First-principles data

Within r²SCAN+rVV10, the (001) NaInI4 surface in #14 (I-terminated, with I and Na beneath, from the bulk band edges) is found to have a valence band maximum below the vacuum level of 6.5 eV.
A statistically disordered mixed crystal of Al2.5Co1.5C3 in #166 was studied in r2SCAN (remark: One of its two starts of the spins gave no result, and may have been far lower, so its energies are only upper limits), where its mixing energy equals 209.7 meV per atom, its regular-solution interaction parameter equals 1.566 eV per shared site, its volumetric mass density equals 4.23 g/cc and its unit-cell volume increase over the Vegard value equals 2.1 %.
Within r²SCAN+rVV10 with HSE06 band edges, a tin substitutional on indium (SnIn) in zinc-blende InAs (remark: further charges may be stable) is found to have a transition level ε(1+/0) measured from the VBM of 0.42 eV and a transition level ε(1+/0) measured down from the CBM of 0.00 eV.
Tb vacancy in Tb3ONSe2 in C2/m (site 4i at 0.19 0 0.68) was studied in DD-RSH-CAM (remark: 4f levels left out), where its transition level ε(3+/1+) measured from the VBM equals 0.68 eV, its transition level ε(3+/1+) measured down from the CBM equals 2.61 eV, its transition level ε(2−/3−) measured from the VBM equals 1.72 eV and its transition level ε(2−/3−) measured down from the CBM equals 1.56 eV.
Within HSE06, the (1-11) Bi14MoO24 surface in #1 (BiO-terminated, with Bi2O2 beneath, from the bulk band edges) is found to have a valence band maximum below the vacuum level of 5.8 eV.
the (010) Sr5Al2As6 surface in #55 (terminated by a half-occupied layer of Sr, with Sr and As beneath) was studied in r²SCAN+rVV10, where its E_vac − EF equals 2.7 eV.
Within r²SCAN with HSE06 band edges, a missing bismuth atom (VBi) in Aurivillius-phase CaBi2Ta2O9 in #36 (remark: further charges may be stable) is found to have a number of unpaired electrons in the +3 charge state of 0.00, a number of unpaired electrons in the +2 charge state of 1, a number of unpaired electrons in the +1 charge state of 2 and a number of unpaired electrons in the -3 charge state of 0.00.
As on C's site next to interstitial C in C in Fd-3m was studied in r2SCAN, where its complex binding energy (positive = bound) for As_C^{1+} + C_i^{1+} → (As_C-C_i)^{2+} equals 0.39 eV, its complex binding energy (positive = bound) for As_C^{1+} + C_i^{0} → (As_C-C_i)^{1+} equals 1.38 eV, its complex binding energy (positive = bound) for As_C^{1+} + C_i^{1-} → (As_C-C_i)^{0} equals 4.12 eV and its complex binding energy (positive = bound) for As_C^{0} + C_i^{1-} → (As_C-C_i)^{1-} equals 4.73 eV.